Task: estimate the SevenNet-0 (machine-learned potential) result for the point defect B_C (4-fold site) in orthorhombic C₃GeSi₃Sn (No. 38) (1 in 12).
Answer: substitution energy 0.3 eV

Task: estimate the DFT-HSE06 result for the point defect V_Si[0] in monoclinic AsS₂Sc₄Si (No. 10) (32-atom cell).
Answer: N(E) within ~0.4 eV of E_F 0.268 states/eV per atom

Task: estimate the r²SCAN+rVV10 result for a tetragonal Nb₄Ti₄Zn(100) slab (No. 139) (14.0 Å film).
Answer: specific surface energy 2.4 J/m^2

Q: What does DFT-r2SCAN give for a tetragonal CuGa₃Gd(100) slab (No. 107) (6.1 Å film)?
A: The magnetic moment per atom is 1.5 μ_B/atom.

Q: What does HISS give for triclinic C₁₀N₂O₃Zr₁₅ (No. 2) (far pair)?
A: The N(E) within ~0.4 eV of E_F is 0.223 states/eV per atom.

Q: What does r²SCAN+D4 give for the point defect Br_Se (6-fold site) in triclinic Sb₂SeTe₂ (No. 2) (1 in 6) (remark: doubtful: it includes the strain energy of another functional's geometry)?
A: The substitution energy is 0.0 eV.

Q: What does DFT (LDA) give for monoclinic Au₃BiSn₂ (No. 11) (remark: doubtful: it includes the strain energy of another functional's geometry)?
A: The heat of formation is 0.0 eV atom⁻¹.

Task: estimate the DFT-PBEsol result for tetragonal Pt₈Si (No. 139).
Answer: heat of formation -0.2 eV atom⁻¹